Calculated properties

polar Pca2₁ HfO2 with cation-site fractions of 3.12% In and 3.12% Nb (relaxed lattice parameters and positions (zero stress), one Hf30InNbO64 SQS, no configurational averaging) was studied in DFT-HSE06, where its tr(ε^S)/3 (static, relative) equals 21.4, its εaa(0) at fixed strain, a being the long axis equals 18.8, its static relative permittivity εr along the b axis at constant strain equals 23.2 and its εcc(0) at fixed strain, c being the polar axis equals 22.1.
P21/c Hf0.5Zr0.5O2 with 12.5% of the cations replaced by Sc, charge-balanced by O vacancies at 3.12% site concentration (in-plane cell vectors of the polar phase's (001) plane scaled by +2% biaxial strain, own orientation of lowest energy, one special quasi-random Hf14Zr14Sc4O62 cell) was studied in DFT (LDA) (remark: not checked against measurements), where its tr(ε^S)/3 (static, relative) equals 17.7, its static permittivity normal to the film at fixed strain, with its long axis in the film's plane and its twofold axis in the film's plane equals 19.4, its tr(ε∞)/3 equals 5.02, its smallest principal value of εr^S (static) equals 15.3, its intermediate principal component of the static permittivity tensor (clamped) equals 18.2 and its highest principal static k value at fixed strain equals 19.5.
Within r²SCAN-D4//ωB97X-D3(BJ), the gas-phase dissociation Se(vinyl)Cl → Se(vinyl) + Cl (remark: not checked against measurements) is found to have a dissociation energy at 0 K of 2.54 eV.
S at the Mo(110)/β-Si3N4(0001) coincidence interface (one solute atom per 1.05 nm², with Si3N4 strained 3.6% and 1.5% to fit a 15:2 surface-cell match at 19.5° rotation) was studied in RPBE (remark: the same calculation in r2SCAN missed its lab check; an idealized interface, with no sites tried inside the Si3N4; the fracture surfaces are metastable; includes a transfer of charge that parted faces wouldn't have), where its change in ideal work of separation per segregant atom, Rice-Wang thermodynamic model, segregant on the Si3N4 fracture surface (negative if embrittling) equals -0.41 eV.
Within r²SCAN-D4//PBE0-D3(BJ), the gas-phase reaction Ru(tBu-amd)2(CO)2 + H2 → RuH(tBu-amd)(CO)2 + HtBu-amd (tBu-amd: N,N'-di-tert-butylacetamidinato) (remark: not checked against measurements) is found to have a reaction enthalpy ΔHr at T = 298 K of 54.6 kJ mol⁻¹.
the aqueous conversion of [Cu(C2O4)(OH)(H2O)2]⁻ (square pyramidal, doublet, ligand bound by 2 carboxyl O) to [Cu(C2O4)(OH)(H2O)]⁻ (square planar, doublet, ligand bound by 2 carboxyl O) (balanced by liquid water; ligand, in any protonation state: oxalate) was studied in ωB97M-V/SMD//B3LYP-D4 with no outer waters (remark: not checked against measurements), where its ΔG° at 25 °C equals -5.4 kJ mol⁻¹.
Within scalar-relativistic r²SCAN, a neutral Sc atom interacting with a neutral Y atom in vacuum (lowest-energy state found, μ > 0 for Y(δ+) polarity) is found to have an electric dipole moment μ(r = 1.2 Å) of 0.25 D, an electric dipole moment μ(r = 1.3 Å) of 0.19 D, an electric dipole moment μ(r = 1.4 Å) of 0.10 D, an electric dipole moment μ(r = 1.5 Å) of 0.06 D, an electric dipole moment μ(r = 1.6 Å) of 0.11 D and an electric dipole moment μ(r = 1.8 Å) of -0.37 D.
Within DD-RSH-CAM, a Mo dopant on a Te site in alpha-tellurium dioxide is found to have a dNN(Mo–O) at q = -2 of 1.88 Å and an off-center displacement of Mo (charge state -2) of 0.24 Å.